{"compound": "Al₃Sc (111)/MgF₂ (110) interface", "method": "r²SCAN+rVV10", "spacing [Å]": 2.10}
{"compound": "Au(001) on ReO3(110) (rhenium trioxide structure)", "method": "r²SCAN+rVV10", "spacing [Å]": 2.16}
{"compound": "Pb (001)/LaPO₄ (010) interface", "method": "r²SCAN+rVV10", "spacing [Å]": 2.46}
{"compound": "Ir (111)/TaSi₂ (101̄1) interface", "method": "r²SCAN+rVV10", "spacing [Å]": 1.70}
{"compound": "Pb (001)/Si₂N₂O (110) interface", "method": "r²SCAN+rVV10", "spacing [Å]": 2.13}
{"compound": "TiN (001)/LiGaO₂ (100) interface", "method": "r²SCAN+rVV10", "spacing [Å]": 2.10}
{"compound": "Sb (0001)/corundum-structured Al₂O₃ (0001) interface", "method": "r²SCAN+rVV10", "spacing [Å]": 2.65}
{"compound": "Tl (0001)/zinc blende-structured SiC (110) interface", "method": "r²SCAN+rVV10", "spacing [Å]": 2.26}